| Crystal | Symmetry | Case | Method | Remark | Isotropic ²⁹Si hyperfine coupling a [MHz] | Axial ²⁹Si hyperfine coupling b (A∥ = a + 2b) [MHz] |
|---|---|---|---|---|---|---|
| 4H-carborundum | P6₃mc | B_C–Sc_Si pair, 4H polytype, charge -1, spin 1/2, on the hexagonal site of C and the quasi-cubic site of Si, about Cs symmetry, nucleus: Si with 4 C at 1.86 to 1.89 Å, 4.52 Å from the atom with the most spin, mean of 2 alike | DD-PBE0 on HSE06 geometries | the isotropic part lacks core polarization | -15.7 | -2.30 |